Task: estimate the optB86b-vdW on r²SCAN geometries result for Fe replacing Mo (Fe_Mo) in MoN (space group #62) (remark: not checked against measurements; the perfect host can distort, which makes this less sure).
Answer: solution energy (against bulk Fe and bulk Mo) 1.17 eV

Q: What does r²SCAN molecular dynamics give for one impact of a neutral 5 eV H atom on bare TiN(100) (incident along the normal, aimed at a point 0.1 Å from the highest Ti atom, on a line that passes 0.10 Å from Ti 0.2 Å below the top and 0.10 Å from N 2.2 Å below the top, slab at 0 K, depths below the host's highest atom, negative above it) (remark: one trajectory, not a mean; leaves out the loss to the electrons, which may be larger)?
A: The depth of the projectile (at 0.3 fs) is -2.66 Å, the depth of the projectile (at 2.1 fs) is -2.03 Å, the depth of the projectile (at 3.9 fs) is -1.40 Å, the depth of the projectile (at 6.1 fs) is -0.86 Å, the depth of the projectile (at 7.1 fs) is -0.96 Å and the depth of the projectile (at 9.2 fs) is -1.60 Å.

Q: What does r²SCAN+rVV10 give for a surface Ga atom (bonded to H and 3 O; level with the adsorbate-free surface's top heavy atom) beside reacted trisilylamine (split into H8NSi3 (on Ga and O) and H (on Ga)) on bare β-Ga2O3(010) (coverage 0.73 per nm²) (remark: the surface is metastable, as it has a lower form; other products may be lower)?
A: The bond length Ga-H is 1.53 Å, the shortest bond length Ga-O is 1.83 Å and the longest bond length Ga-O is 1.98 Å.

Task: estimate the ωB97X-D3(BJ) result for the gas-phase oxidative addition Co(CH2CHCH2)(CO)2 + CH3CH2I → Co(CH2CHCH2)(C2H5)I(CO)2 (remark: the path may end in a higher isomer of the product).
Answer: Hirshfeld charge on the Co in the product 0.04 e

Q: What does LAK on r²SCAN geometries give for an O atom (bonded to 5 Zn; to 4 Zn without the defect; 2.47 Å from the defect) at an O vacancy holding one H (charge -1; as H on metal; the missing O was bonded to 1 In and 3 Zn; nearest metals Zn at 1.3 Å, In at 2.0 Å, Zn at 2.1 Å, Zn at 2.3 Å and Zn at 3.1 Å) in a-InZnO (In:Zn = 1:3) (remark: such values missed their lab check; a learned potential made the glass; it may ionize in a larger cell; metals trap two of the electrons, and in HSE06 such forms are almost never as stable as charge +1)?
A: The quadrupole coupling C_Q of ¹⁷O is -2.96 MHz.

Q: What does (RPA+rSE)@PBEsol//r²SCAN+rVV10 give for the reaction HCl(g) → HCl(surface, split or whole) on α-quartz SiO2(10-10) with 7.6 vicinal silanols per nm², after adsorbing 6.1 HCl per nm² (in-plane supercell area: 1.31 nm2) (remark: not checked against measurements)?
A: The mean reaction energy (from zero up to this coverage) is -0.31 eV.

Task: estimate the r²SCAN+rVV10 result for interstitial K in Mg3CdTe4 (space group P-43m) (an ordered alloy) (remark: the guest may have taken a host atom's site; this charge state isn't settled).
Answer: distance from the K atom to its nearest neighbour, Te (charge -1) 3.15 Å

Q: What does r2SCAN give for V_O with added H near the a-HfO2/a-SiO2 interface (within non-crystalline SiO2, 5.5 Å from interface no. 1) (remark: one site in one model; not checked against measurements)?
A: The passivation reaction energy (negative if exothermic) exchanging atoms with H2 molecules (Fermi level at mid-gap of amorphous HfO2) is 0.58 eV.

Q: What does r²SCAN+rVV10 give for the reaction SiH3* → SiH2* + H* (decomposition of an adsorbed fragment; the group's H moves to a surface Si atom that is two bonds from its site) at the two atoms of one dimer (Si-SiH3 and Si-H) on otherwise clean Si(001)-2×1, strained by +3.0% in its plane (2.51 nm² cell) (remark: not checked against measurements; a bare dimer is flat rather than buckled in some state; on this stretched face a flat dimer may be lower)?
A: The reaction energy (to the product, at the best site found) is -0.86 eV.

Q: What does r²SCAN on HSE06 geometries give for N on O's site next to Sn on Hf's site in monoclinic HfO2 (space group P21/c) (charge 0, spin 1/2, on the O site with 3 Hf at a mean 2.08 Å, about C1 symmetry, nucleus: O with 3 Hf at 2.04 to 2.15 Å, 2.75 Å from the atom with the most spin) (remark: this charge is never the stable one)?
A: The quadrupole coupling eQVzz/h of ¹⁷O is 0.85 MHz and the net spin on the atom (in its Voronoi cell) is 0.041 electrons.

Q: What does LAK on r²SCAN geometries give for an O atom (bonded to 1 In, 1 Ga and 2 Zn; to 1 Ga and 2 Zn without the defect; 2.47 Å from the defect) at an O vacancy holding two H (charge 0; as two H on metals; the missing O was bonded to 2 In, 1 Ga and 1 Zn; nearest metals Zn at 1.7 Å, Ga at 2.0 Å, In at 2.8 Å, In at 2.8 Å and In at 3.2 Å) in amorphous multicomponent oxide with In, Ga and Zn cations in a mole ratio of 3:2:1 (remark: such values missed their lab check; a learned potential made the glass; includes a lasting rearrangement of the glass)?
A: The quadrupole coupling C_Q of ¹⁷O is -2.42 MHz.

Q: What does r2SCAN give for a Zn atom (with a share of the trapped electrons; neighbours O at 2.02, 2.05 and 2.19 Å; nearest metal Zn at 2.45 Å; 3.25 Å from the defect) at an O vacancy holding one H (charge -1; as H on metal; the missing O was bonded to 2 Ga and 1 Zn; nearest metals Ga at 1.6 Å, Zn at 2.0 Å, Ga at 2.9 Å, Zn at 3.0 Å and Zn at 3.3 Å) in amorphous Ga-Zn oxide (Ga:Zn = 1:5) (remark: a learned potential made the glass; metals trap two of the electrons, and in HSE06 such forms are almost never as stable as charge +1)?
A: The gain of s electrons in the atom's sphere (relative to the same atom without the defect) is 0.09.